Task: estimate the r2SCAN ΔSCF on HSE06 geometries result for an O atom (bonded to 3 Si at 1.75 to 1.80 Å; 4.4 Å from the defect's centre; 2.8 Å into the amorphous SiO2 from the interface) at an O vacancy (charge +2; 5.4 Å into the amorphous SiO2 from the interface) in a stack of SiO2 on 4H-SiC(1-100) (remark: atoms' shifts narrowly missed their lab check; one small model of the interface).
Answer: core-level O 1s binding-energy shift (relative to the mean line inside the amorphous SiO2 without the defect) 2.89 eV

Q: What does PBEsol ΔSCF on HSE06 geometries give for an O atom (bonded to 2 Si at 1.61 to 1.62 Å with an angle of 142°; 4.8 Å from the defect's centre; 1.1 Å into the amorphous SiO2 from the Si0.75Ge0.25/SiO2 interface at the channel's upper face) at a Si vacancy with added 3 H (charge +1; 2.9 Å into the Si0.75Ge0.25 from the Si0.75Ge0.25/SiO2 interface at the channel's upper face) in a stack of HfO<sub>2</sub>/SiO<sub>2</sub> on strained Si<sub>0.75</sub>Ge<sub>0.25</sub>(001) lattice-matched in plane to Si (remark: atoms' shifts narrowly missed their lab check; one small model of the interface; the alloy is an ordered stand-in)?
A: The core-level O 1s binding-energy shift (relative to the same atom without the defect) is 0.02 eV, the initial-state part of the O 1s shift (relative to the same atom without the defect) is 0.08 eV and the final-state (screening) part of the O 1s shift (relative to the same atom without the defect) is -0.06 eV.

Q: What does RPBE ΔSCF on r2SCAN+rVV10 geometries give for an O atom (in Cl2MoO; bonded to Mo, and to Si and Co of the surface) of reacted MoOCl4 (split into Cl2MoO (on Co and Si), Cl (on Si) and Cl (on Co and Si)) on clean Si-Co-Si trilayer-terminated CoSi<sub>2</sub>(111) (surface concentration Γ = 0.91 nm⁻²) (remark: not checked against measurements; other products may be lower)?
A: The core-level O 1s binding-energy shift (relative to O bonded to Mo in gaseous MoOCl4, after adding the adsorbate-free surface's work function) is -3.33 eV.

Q: What does LAK ΔSCF on r2SCAN geometries give for an O atom (neighbours Zn at 1.94 Å (which has 4 O), Zn at 1.95 Å (4 O), In at 2.01 Å (5 O); 2.44 Å from the defect) at an O vacancy holding two H (charge 0; as two H on metals; the missing O was bonded to 1 In and 2 Zn; nearest metals Zn at 2.0 Å, In at 2.1 Å, Zn at 2.3 Å, In at 3.4 Å and In at 3.4 Å) in amorphous indium zinc oxide with an atomic In:Zn ratio of 2:1 (remark: not checked against measurements; a learned potential made the glass)?
A: The core-level O 1s binding-energy shift (relative to its element's mean in the defect-free film) is -0.27 eV.

Q: What does r2SCAN ΔSCF give for an O atom (neighbours Ga at 1.86 Å (which has 4 O), Ga at 1.92 Å (5 O), In at 2.03 Å (5 O); 2.39 Å from the defect) at interstitial H (charge -1; as H on metal; nearest metals Ga at 1.6 Å, Ga at 2.1 Å, In at 2.9 Å, Ga at 3.0 Å and Ga at 3.0 Å) in amorphous indium gallium oxide with an atomic In:Ga ratio of 1:5 (remark: not checked against measurements; a learned potential made the glass; usually not the lowest form at this charge; without the cell's charged background, about 0.2 eV higher per unit of positive charge)?
A: The core-level O 1s binding-energy shift (relative to its element's mean in the defect-free film) is -0.46 eV.

Task: estimate the HSE06 ΔSCF on r2SCAN geometries result for an O atom (of a hydroxyl; neighbours In at 2.18 Å (which has 4 O), In at 2.32 Å (6 O), In at 2.32 Å (6 O); H at 0.979 Å; 0.98 Å from the defect) at interstitial H (charge -1; as a hydroxyl; nearest metals In at 2.4 Å, In at 2.7 Å, In at 2.8 Å, In at 2.8 Å and Zn at 3.2 Å) in amorphous In-Zn oxide (In:Zn = 5:1) (remark: a learned potential made the glass; it may ionize in a larger cell; metals trap two of the electrons, and in HSE06 such forms are almost never as stable as charge +1; includes a lasting rearrangement of the glass; without the cell's charged background, about 0.2 eV higher per unit of positive charge).
Answer: core-level O 1s binding-energy shift (relative to its element's mean in the defect-free film) 2.04 eV

Q: What does PBEsol ΔSCF on HSE06 geometries give for an O atom (bonded to 2 Si at 1.63 Å with an angle of 131°; 4.9 Å from the defect's centre; 5.5 Å into the amorphous SiO2 from the other interface) at an O vacancy (charge 0; 3.0 Å into the amorphous SiO2 from the interface) in a stack of amorphous InGaZnO<sub>4</sub> with an amorphous SiO<sub>2</sub> overlayer (remark: atoms' shifts narrowly missed their lab check; one small model of the interface)?
A: The core-level O 1s binding-energy shift (relative to the same atom without the defect) is -0.04 eV, the initial-state part of the O 1s shift (relative to the same atom without the defect) is -0.04 eV and the final-state (screening) part of the O 1s shift (relative to the same atom without the defect) is 0.00 eV.

Task: estimate the r2SCAN ΔSCF result for Hf on La's site next to interstitial O in hexagonal La2O3 [P-3m1] (charge -1, atom: O with 1 Hf at 1.95 Å, 1 O at 2.42 Å and 3 La at 2.52 to 2.53 Å, part of the defect) (remark: such values missed their lab check).
Answer: core-level O 1s binding-energy shift (relative to the mean over O's sites in the perfect crystal) -0.46 eV, initial-state part of the O 1s shift (relative to the mean over O's sites in the perfect crystal) -0.70 eV and final-state (screening) part of the O 1s shift (relative to the mean over O's sites in the perfect crystal) 0.24 eV

Q: What does PBEsol ΔSCF on HSE06 geometries give for an O atom (bonded to 1 Al at 1.99 Å and 3 Ga at 2.02 to 2.06 Å; 2.6 Å from the defect's centre; 1.2 Å into the β-Ga2O3 from the interface) at an O vacancy (charge 0; 3.1 Å into the β-Ga2O3 from the interface) in a stack of amorphous Al2O3 on β-Ga2O3(-201) (remark: atoms' shifts narrowly missed their lab check; one small model of the interface; the glass has partly ordered)?
A: The core-level O 1s binding-energy shift (relative to the mean line inside the β-Ga2O3 without the defect) is -0.01 eV, the initial-state part of the O 1s shift (relative to the mean line inside the β-Ga2O3 without the defect) is 0.20 eV and the final-state (screening) part of the O 1s shift (relative to the mean line inside the β-Ga2O3 without the defect) is -0.21 eV.

Task: estimate the PBEsol ΔSCF on r2SCAN+rVV10 geometries result for an O atom (in CH5OSi; bonded to H and Si; accepting an H bond from O) of the adsorbed product of the step O-SiHMe(OEt)* + H2O → O-SiHMe(OH)* + EtOH (earlier: SiHMe(OEt)2 binds at O-H and loses OEt as EtOH) on non-crystalline SiO<sub>2</sub> carrying 4.1 OH per nm² of surface (surface concentration Γ = 0.69 nm⁻²) (remark: not checked against measurements; one small patch, and a learned potential made the glass; the surface is metastable, as it has a lower form; the product may have lower forms).
Answer: core-level O 1s binding-energy shift (relative to O bonded to 2 H in gaseous H2O) -1.21 eV

Q: What does r2SCAN ΔSCF on r2SCAN+rVV10 geometries give for an O atom (bonded to 2 Si of the surface; O-surface Si 1.65 to 1.67 Å) of reacted RuO4 (split into ORu (on Si) and 3 × O (on Si)) on NH<sub>2</sub>- and H-passivated Si(100)-2×1 (one of each per dimer, NH<sub>2</sub> lining one side of the row and H the other) (surface concentration Γ = 0.85 nm⁻²) (remark: not checked against measurements; other products may be lower)?
A: The core-level O 1s binding-energy shift (relative to O bonded to Ru in gaseous RuO4) is -3.89 eV, the initial-state part of the O 1s shift (relative to O bonded to Ru in gaseous RuO4) is -2.67 eV and the final-state (screening) part of the O 1s shift (relative to O bonded to Ru in gaseous RuO4) is -1.22 eV.

Q: What does HSE06 ΔSCF on r2SCAN geometries give for an O atom (neighbours Ga at 1.86 Å (which has 5 O), Zn at 2.03 Å (5 O), In at 2.10 Å (6 O); 2.85 Å from the defect) at interstitial H (charge -1; as H on metal; nearest metals Zn at 1.7 Å, Zn at 2.0 Å, In at 2.4 Å, In at 2.8 Å and Ga at 3.6 Å) in amorphous indium gallium zinc oxide with an atomic ratio of In:Ga:Zn = 2:3:1 (remark: not checked against measurements; a learned potential made the glass; usually not the lowest form at this charge; includes a lasting rearrangement of the glass; without the cell's charged background, about 0.2 eV higher per unit of positive charge)?
A: The core-level O 1s binding-energy shift (relative to its element's mean in the defect-free film) is -1.15 eV.

Task: estimate the r2SCAN ΔSCF on HSE06 geometries result for an O atom (bonded to 1 Al at 1.82 Å and 2 In at 2.09 to 2.28 Å; bonded to the added Al; 3.2 Å into the amorphous In2O3 from the interface) at Al on In's site with added H (charge +3; 4.1 Å into the amorphous In2O3 from the interface) in a stack of amorphous In<sub>2</sub>O<sub>3</sub> with an amorphous HfO<sub>2</sub> overlayer (remark: atoms' shifts narrowly missed their lab check; one small model of the interface; includes a wider rearrangement of the stack).
Answer: core-level O 1s binding-energy shift (relative to the same atom without the defect) 0.99 eV

Q: What does PBEsol ΔSCF on HSE06 geometries give for an O atom (bonded to 3 Hf at 1.99 to 2.14 Å; 2.2 Å from the defect's centre; 5.0 Å into the amorphous HfO2 from the other interface) at interstitial H (charge -1; 5.2 Å into the amorphous HfO2 from the interface) in a stack of amorphous SiO<sub>2</sub> with an amorphous HfO<sub>2</sub> overlayer (remark: atoms' shifts narrowly missed their lab check; one small model of the interface; includes a wider rearrangement of the stack)?
A: The core-level O 1s binding-energy shift (relative to the mean line inside the amorphous HfO2 without the defect) is -0.36 eV, the initial-state part of the O 1s shift (relative to the mean line inside the amorphous HfO2 without the defect) is -0.30 eV and the final-state (screening) part of the O 1s shift (relative to the mean line inside the amorphous HfO2 without the defect) is -0.06 eV.

Task: estimate the r2SCAN ΔSCF result for a hydroxyl's O at an O vacancy holding two H (charge +2) in amorphous Ga-Zn oxide (Ga:Zn = 1:1) (remark: a learned potential made the glass; without the cell's charged background, about 0.2 eV higher per unit of positive charge; some sites include a lasting rearrangement of the glass).
Answer: core-level O 1s binding-energy shift (relative to its element's mean in the defect-free film, mean over 8 sites) 1.54 eV, core-level O 1s binding-energy shift (relative to its element's mean in the defect-free film, lowest of 8 sites) 1.24 eV, core-level O 1s binding-energy shift (relative to its element's mean in the defect-free film, highest of 8 sites) 1.94 eV, core-level O 1s binding-energy shift (relative to its element's mean in the defect-free film, mean over the 3 sites where it's bonded to 2 Ga) 1.76 eV and core-level O 1s binding-energy shift (relative to its element's mean in the defect-free film, mean over the 3 sites where it's bonded to 3 Zn) 1.41 eV

Q: What does r2SCAN ΔSCF on r2SCAN+rVV10 geometries give for an O atom (in CH3AlClO3; bonded to O and Al; accepting an H bond from O) of the adsorbed product of the step O-AlMeCl* + O3 → O-AlCl(OOOMe)* (earlier: AlMe2Cl monomer binds at O-H and loses Me as CH4) on hydroxylated alpha-phase Al<sub>2</sub>O<sub>3</sub> (0001) with 15.3 × 10¹⁴ bridging OH groups per cm² (surface concentration Γ = 0.73 nm⁻²) (remark: not checked against measurements; the product may have lower forms; less sure, as electrons probably drifted into a level that the hole pulls down)?
A: The core-level O 1s binding-energy shift (relative to O bonded to O in gaseous O3) is -5.65 eV and the final-state (screening) part of the O 1s shift (relative to O bonded to O in gaseous O3) is -1.89 eV.

Task: estimate the LAK ΔSCF on r2SCAN geometries result for an O atom (of a hydroxyl; neighbours Ga at 1.87 Å (which has 4 O), Zn at 2.06 Å (4 O), Ga at 2.32 Å (6 O); H at 0.979 Å; 0.98 Å from the defect) at an O vacancy holding two H (charge +2; as one H on metal and a hydroxyl; the missing O was bonded to 2 Ga and 1 Zn; nearest metals Ga at 1.7 Å, Zn at 2.0 Å, Ga at 2.5 Å, Zn at 2.9 Å and Ga at 3.1 Å) in amorphous gallium zinc oxide with an atomic Ga:Zn ratio of 2:1 (remark: a learned potential made the glass; includes a lasting rearrangement of the glass; without the cell's charged background, about 0.2 eV higher per unit of positive charge).
Answer: core-level O 1s binding-energy shift (relative to its element's mean in the defect-free film) 1.82 eV

Task: estimate the r2SCAN ΔSCF result for an O atom (neighbours Zn at 1.91 Å (which has 4 O), Zn at 1.94 Å (4 O), In at 2.14 Å (5 O), In at 2.37 Å (4 O); 3.3 Å from the defect) at an O vacancy holding one H (charge -1; as H on metal; the missing O was bonded to 3 In and 1 Zn; nearest metals In at 2.1 Å, Zn at 2.3 Å, In at 2.4 Å, In at 2.4 Å and In at 3.1 Å) in amorphous indium gallium zinc oxide with an atomic ratio of In:Ga:Zn = 1:3:6 (remark: not checked against measurements; a learned potential made the glass; it may ionize in a larger cell; metals trap two of the electrons, and in HSE06 such forms are almost never as stable as charge +1; without the cell's charged background, about 0.2 eV higher per unit of positive charge).
Answer: core-level O 1s binding-energy shift (relative to its element's mean in the defect-free film) -0.86 eV

Q: What does HSE06 ΔSCF on r2SCAN geometries give for an O atom (neighbours In at 2.15 Å (which has 5 O), In at 2.16 Å (5 O), In at 2.16 Å (4 O), In at 2.52 Å (5 O); 2.48 Å from the defect) at an O vacancy holding one H (charge -1; as H on metal; the missing O was bonded to 3 In and 1 Ga; nearest metals In at 1.8 Å, Ga at 1.9 Å, In at 2.4 Å, In at 2.8 Å and In at 3.4 Å) in amorphous indium gallium zinc oxide with an atomic ratio of In:Ga:Zn = 10:1:1 (remark: not checked against measurements; a learned potential made the glass; it may ionize in a larger cell; metals trap two of the electrons, and in HSE06 such forms are almost never as stable as charge +1; without the cell's charged background, about 0.2 eV higher per unit of positive charge)?
A: The core-level O 1s binding-energy shift (relative to its element's mean in the defect-free film) is -0.25 eV.

Task: estimate the HSE06 ΔSCF on r2SCAN geometries result for an O atom (neighbours In at 2.03 Å (which has 5 O), In at 2.11 Å (5 O), In at 2.19 Å (4 O); 2.59 Å from the defect) at an O vacancy (charge +2; the missing O was bonded to 3 In; nearest metals In at 2.3 Å, In at 2.5 Å, In at 2.8 Å, In at 3.0 Å and In at 3.1 Å) in amorphous In-Ga-Zn oxide (In:Ga:Zn = 4:1:1) (remark: not checked against measurements; a learned potential made the glass; without the cell's charged background, about 0.2 eV higher per unit of positive charge).
Answer: core-level O 1s binding-energy shift (relative to its element's mean in the defect-free film) -0.30 eV

Task: estimate the HSE06 ΔSCF on r2SCAN geometries result for Ga-site Be adjacent to Ga-site Ge (BeGa–GeGa) in β-Ga<sub>2</sub>O<sub>3</sub> (charge 0, on the Ga site with 4 O at 1.84 to 1.87 Å, atom: O with 1 Be at 1.73 Å, 1 Ge at 1.76 Å and 1 Ga at 2.00 Å, 1.7 Å from the defect) (remark: such values missed their lab check).
Answer: core-level O 1s binding-energy shift (relative to the same site in the perfect crystal) 0.26 eV and core-level O 1s binding-energy shift (relative to the mean over O's sites in the perfect crystal) 0.39 eV

Q: What does HSE06 ΔSCF on r2SCAN+rVV10 geometries give for an O atom (in C9H21O3Ti; bonded to C and Ti, and to In of the surface; one of 2 alike) of the adsorbed product of the step O-H* + Ti(OiPr)4 → O-Ti(OiPr)3* + iPrOH on hydroxylated bixbyite In<sub>2</sub>O<sub>3</sub>(111) substrate with 3.4 × 10¹⁴ bridging OH groups/cm² (surface concentration Γ = 0.56 nm⁻²) (remark: not checked against measurements; the product may have lower forms)?
A: The core-level O 1s binding-energy shift (relative to O bonded to C and Ti in gaseous Ti(OiPr)4) is -0.51 eV.

Task: estimate the HSE06 ΔSCF result for an O atom (bonded to 1 H at 1.02 Å and 1 N at 1.36 Å with an angle of 106°; bonded to the added H and N; 3.6 Å into the amorphous InGaZnO4 from the interface) at N on O's site with added H (charge +5; spin moment 1 μB; 3.7 Å into the amorphous InGaZnO4 from the interface) in a stack of amorphous Al2O3 on amorphous InGaZnO4 (remark: atoms' shifts narrowly missed their lab check; one small model of the interface; the mean of any spin-split line; includes a wider rearrangement of the stack; an unsure alignment; atoms move off their sites).
Answer: core-level O 1s binding-energy shift (relative to the mean line inside the amorphous InGaZnO4 without the defect) 3.40 eV

Task: estimate the r2SCAN ΔSCF on HSE06 geometries result for an O atom (bonded to 1 H at 0.97 Å, 1 Si at 1.70 Å and 1 Zr at 2.22 Å; bonded to the added H; 2.3 Å into the amorphous SiO2 from the SiO2/Hf0.5Zr0.5O2 interface nearest the channel's lower face) at interstitial H (charge +1; 2.8 Å into the amorphous SiO2 from the SiO2/Hf0.5Zr0.5O2 interface nearest the channel's lower face) in a stack of Hf0.5Zr0.5O2/SiO2 on Si(001) (remark: atoms' shifts narrowly missed their lab check; one small model of the interface).
Answer: core-level O 1s binding-energy shift (relative to the same atom without the defect) 2.95 eV